formula & system & theory & remark & energy of the crystal that it was cut from relative to the bulk wurtzite (P63mc) phase [meV per cation] \\
\hline
freestanding (100)-oriented film of rocksalt GaN (Fm-3m, 8 cation layers thick) & (2×2) surface cell of 36 Å², 2 H$_2$O adsorbed per side & one-shot HSE06 on r2SCAN+rVV10 orbitals and geometries & not checked against measurements & 971.7 \\